First-principles data

Q: What does HSE06 hybrid DFT give for Sn incorporated on the Sb sublattice (SnSb) (site 1 of 2) in Ca8 Sb5 Te1 [No. 82] (substituted fraction x = 1/10) (remark: doubtful: the average over energy may be far from the value at the Fermi level itself, and can even change the other way)?
A: The density of states N(E) averaged over approximately EF ± 0.4 eV is 0.302 states/eV per atom.

Task: estimate the HSE06 hybrid DFT result for P1 S2 Se3 Y6 [No. 12].
Answer: density of states N(E) averaged over approximately EF ± 0.4 eV 0.315 states/eV per atom

Task: estimate the optB86b-vdW result for a neutral Mo monovacancy (VMo) (site 2 of 3) in Mo3 Re2 S10 [No. 8] (30-atom simulation cell) (remark: doubtful: the average over energy may be far from the value at the Fermi level itself, and can even change the other way).
Answer: density of states N(E) averaged over approximately EF ± 0.4 eV 0.195 states/eV per atom

Q: What does DFT-LDA give for Ir3 Nb1 Y2 [No. 194]?
A: The density of states N(E) averaged over approximately EF ± 0.4 eV is 0.684 states/eV per atom.